compound & system & method & remark & theoretical bandgap [eV] \\
\hline
rock-salt MgO with 1 Be for Mg in 16 formula units & (001) film clamped to the lattice of TiN, space group Cm & DD-PBE0 on r2SCAN+rVV10 geometries & not checked against measurements & 7.73 \\